crystal	case	theory	remark	result
underdense amorphous InGaZnO₄ of density 4.75 g/cm³	O atom (neighbours Ga at 1.82 Å (which has 4 O), Zn at 1.88 Å (3 O), In at 2.54 Å (4 O); 3.37 Å from the defect) at an O vacancy (charge 0; the missing O was bonded to 2 In and 1 Ga; nearest metals In at 1.5 Å, Ga at 1.9 Å, Zn at 3.0 Å, In at 3.1 Å and Ga at 3.4 Å)	LAK on r2SCAN geometries	such values missed their lab check; a learned potential made the glass; includes a lasting rearrangement of the glass	¹⁷O quadrupolar coupling constant C_Q -5.74 MHz; quadrupolar asymmetry parameter ηQ 0.72
amorphous 1:1:2 indium-gallium-zinc oxide	O atom (bonded to 4 In; 3.52 Å from the defect) at an O vacancy holding two H (charge +2; as one H on metal and a hydroxyl; the missing O was bonded to 2 In and 2 Zn; nearest metals Zn at 1.8 Å, In at 2.1 Å, In at 2.4 Å, Zn at 3.0 Å and Ga at 3.4 Å)	HSE06 on r2SCAN geometries	such values missed their lab check; a learned potential made the glass	¹⁷O quadrupolar coupling constant C_Q -2.03 MHz